Calculated properties

When an inhibitor layer of butanal (bound by butanal → C4H7O* + ½ H2) on bare (0001) face of cobalt (surface cell area 1.47 nm²) is calculated with r2SCAN+rVV10 (remark: this method missed its lab check on layers' densities and losses), the saturation coverage, until sites run out or further molecules gain over 0.6 eV less than the first is 6.1 molecules per nm². We ran r2SCAN+rVV10 on an inhibitor layer of CF3COOH (bound by CF3COOH → C2O2F3* + ½ H2) on bare (111) face of copper (surface cell area 1.48 nm²) (remark: this method missed its lab check on layers' densities and losses) and found that its saturation coverage, until sites run out or further molecules gain over 0.5 eV less than the first is 6.1 molecules per nm².